| Formula | Space group | System | Theory | Remark | Result |
|---|---|---|---|---|---|
| AlN | P6₃mc | ordered Sc-for-Al substitution (1 per 4 Al sites), B4 parent lattice, cell formula Al₃ScN₄, cell symmetry P3m1, total charge 0, complete (0001) planes of Sc, [0001] tensile test under uniaxial stress conditions | DFT-r2SCAN | - | transverse strain along [21̄1̄0] at 15% tensile strain -2.0 %; transverse strain along [21̄1̄0] at 16.5% tensile strain -2.0 %; transverse strain along [21̄1̄0] at 17.5% tensile strain -2.0 %; transverse strain along [21̄1̄0] at 18.8% tensile strain -1.9 %; transverse strain along [21̄1̄0] at 20% tensile strain -1.6 % |
| LiNbO₃ | R3c | LiNbO₃ structure, under uniaxial compressive stress along [21̄1̄0] | DFT-r2SCAN | - | strain perpendicular to both the compression axis and [011̄0] at 12% axial shortening 3.2 %; strain perpendicular to both the compression axis and [011̄0] at 14% axial shortening 3.9 %; strain perpendicular to both the compression axis and [011̄0] at 16% axial shortening 4.7 % |
| Si | Fd3̄m | compression ∥ [100], all other σij = 0 | DFT-r2SCAN | - | transverse strain along [010] at 0.8% compressive strain 0.2 %; transverse strain along [010] at 2% compressive strain 0.6 %; transverse strain along [010] at 4% compressive strain 1.2 %; transverse strain along [010] at 6% compressive strain 1.8 %; transverse strain along [010] at 8% compressive strain 2.5 %; transverse strain along [010] at 10% compressive strain 3.2 % |
| Fe | Im3̄m | [111] tensile deformation with full transverse and shear relaxation | DFT-PBEsol | past the first instability in PBEsol | transverse strain along [11̄0] at 25% tensile strain -4.9 %; transverse strain along [11̄0] at 27.5% tensile strain -5.3 %; transverse strain along [11̄0] at 30% tensile strain -5.7 %; transverse strain along [11̄0] at 32.5% tensile strain -6.2 %; transverse strain along [11̄0] at 35% tensile strain -6.6 % |
| GaAs | F4̄3m | [111] tensile test at a constant confining pressure of 8 GPa, other stresses relaxed, stress and strain measured from the hydrostatically compressed state | DFT-r2SCAN | - | ε_trans (⊥ load, ⊥ [11̄0]) at ε_axial = +15% -2.5 %; ε_trans (⊥ load, ⊥ [11̄0]) at ε_axial = +17.5% -2.7 %; ε_trans (⊥ load, ⊥ [11̄0]) at ε_axial = +20% -2.8 %; ε_trans (⊥ load, ⊥ [11̄0]) at ε_axial = +21.4% -2.9 %; ε_trans (⊥ load, ⊥ [11̄0]) at ε_axial = +22.5% -3.0 %; ε_trans (⊥ load, ⊥ [11̄0]) at ε_axial = +23.8% -3.0 % |
| NiSi | Pnma | MnP-type, b < a < c, uniaxial tension along [101], all other stress components relaxed | DFT-r2SCAN | past the peak, where the crystal may have given way | ε_trans (⊥ load, ⊥ [010]) at ε_axial = +4.1% 1.9 % |
| TaN | P6̄m2 | WC prototype, tensile loading in the [0001] direction at a fixed negative pressure of magnitude 2 GPa, other stresses relaxed, stress and strain referenced to the hydrostatic state | DFT-r2SCAN | - | ε_trans (⊥ load, ⊥ [21̄1̄0]) at ε_axial = +1% -0.2 %; ε_trans (⊥ load, ⊥ [21̄1̄0]) at ε_axial = +2.5% -0.4 %; ε_trans (⊥ load, ⊥ [21̄1̄0]) at ε_axial = +5% -0.7 %; ε_trans (⊥ load, ⊥ [21̄1̄0]) at ε_axial = +7.5% -1.0 %; ε_trans (⊥ load, ⊥ [21̄1̄0]) at ε_axial = +10% -1.2 %; ε_trans (⊥ load, ⊥ [21̄1̄0]) at ε_axial = +12.5% -1.4 % |
| SiO2 | P3121 | α-quartz structure, in tension along [10-10], other stresses relaxed | DFT-r2SCAN | - | transverse strain along [1̄21̄0] at 27.5% tensile strain -3.5 %; transverse strain along [1̄21̄0] at 30% tensile strain -3.6 %; transverse strain along [1̄21̄0] at 32.5% tensile strain -3.5 %; transverse strain along [1̄21̄0] at 35% tensile strain -3.4 %; transverse strain along [1̄21̄0] at 37.5% tensile strain -3.2 %; transverse strain along [1̄21̄0] at 40% tensile strain -3.0 % |
| BaTiO₃ | P4mm | tetragonal perovskite structure, in tension along [110], other stresses relaxed | DFT-r2SCAN | in r2SCAN the structure is unstable, or nearly so, even before it's strained | ε_trans (⊥ load, ⊥ [001]) at ε_axial = +30% 0.8 %; ε_trans (⊥ load, ⊥ [001]) at ε_axial = +32.5% 1.1 %; ε_trans (⊥ load, ⊥ [001]) at ε_axial = +35% 1.3 %; ε_trans (⊥ load, ⊥ [001]) at ε_axial = +37.5% 1.5 %; ε_trans (⊥ load, ⊥ [001]) at ε_axial = +40% 1.7 %; ε_trans (⊥ load, ⊥ [001]) at ε_axial = +42.5% 1.9 % |
| SiC | P63mc | 4H polytype, in compression along [2-1-10], other stresses relaxed | DFT-r2SCAN | - | strain perpendicular to both the compression axis and [0001] at 0.8% axial shortening 0.2 %; strain perpendicular to both the compression axis and [0001] at 2% axial shortening 0.4 %; strain perpendicular to both the compression axis and [0001] at 4% axial shortening 0.8 %; strain perpendicular to both the compression axis and [0001] at 6% axial shortening 1.2 %; strain perpendicular to both the compression axis and [0001] at 8% axial shortening 1.6 %; strain perpendicular to both the compression axis and [0001] at 10% axial shortening 1.8 % |
| InP | F4̄3m | compression ∥ [110], all other σij = 0 | DFT-r2SCAN | past the first instability in r2SCAN | strain perpendicular to both the compression axis and [001] at 14% axial shortening 0.6 %; strain perpendicular to both the compression axis and [001] at 16% axial shortening 0.8 %; strain perpendicular to both the compression axis and [001] at 18% axial shortening 1.1 %; strain perpendicular to both the compression axis and [001] at 19% axial shortening 2.1 %; strain perpendicular to both the compression axis and [001] at 20% axial shortening 3.5 %; strain perpendicular to both the compression axis and [001] at 20.5% axial shortening 4.3 % |
| TiN | Fm-3m | in tension along [211], other stresses relaxed | DFT-r2SCAN | - | transverse strain along [011̄] at 15% tensile strain -2.5 %; transverse strain along [011̄] at 17.5% tensile strain -2.9 %; transverse strain along [011̄] at 20% tensile strain -3.3 % |
| GaN | P6₃mc | ordered Si-for-N substitution (1 per 8 N sites), wurtzite phase, neutral Ga₈N₇Si cell with P3m1 symmetry, under uniaxial tensile stress in the [0001] direction | DFT-r2SCAN | - | ε_trans (⊥ load, ⊥ [21̄1̄0]) at ε_axial = +1% -0.2 %; ε_trans (⊥ load, ⊥ [21̄1̄0]) at ε_axial = +2.5% -0.5 %; ε_trans (⊥ load, ⊥ [21̄1̄0]) at ε_axial = +5% -0.9 %; ε_trans (⊥ load, ⊥ [21̄1̄0]) at ε_axial = +7.5% -1.2 %; ε_trans (⊥ load, ⊥ [21̄1̄0]) at ε_axial = +8.8% -1.3 %; ε_trans (⊥ load, ⊥ [21̄1̄0]) at ε_axial = +9.6% -1.4 % |
| Ta | Im3̄m | [111] tensile test at a constant confining pressure of 8 GPa, other stresses relaxed, stress and strain measured from the hydrostatically compressed state | DFT-r2SCAN | past the first instability in r2SCAN | ε_trans (⊥ load, ⊥ [11̄0]) at ε_axial = +22.5% -6.3 %; ε_trans (⊥ load, ⊥ [11̄0]) at ε_axial = +25% -6.8 %; ε_trans (⊥ load, ⊥ [11̄0]) at ε_axial = +27.5% -7.2 %; ε_trans (⊥ load, ⊥ [11̄0]) at ε_axial = +30% -7.6 %; ε_trans (⊥ load, ⊥ [11̄0]) at ε_axial = +32.5% -8.1 %; ε_trans (⊥ load, ⊥ [11̄0]) at ε_axial = +35% -8.5 % |
| InSb | F4̄3m | [111] tensile deformation with full transverse and shear relaxation | DFT-r2SCAN | - | ε_trans (⊥ load, ⊥ [11̄0]) at ε_axial = +15% -2.0 %; ε_trans (⊥ load, ⊥ [11̄0]) at ε_axial = +17.5% -2.0 %; ε_trans (⊥ load, ⊥ [11̄0]) at ε_axial = +18.8% -2.0 %; ε_trans (⊥ load, ⊥ [11̄0]) at ε_axial = +20% -1.9 % |
| MoSi2 | I4/mmm | C11b structure, in tension along [001], other stresses relaxed | DFT-r2SCAN | - | transverse strain along [100] at 1% tensile strain -0.2 %; transverse strain along [100] at 2.5% tensile strain -0.4 %; transverse strain along [100] at 5% tensile strain -0.8 %; transverse strain along [100] at 7.5% tensile strain -1.2 % |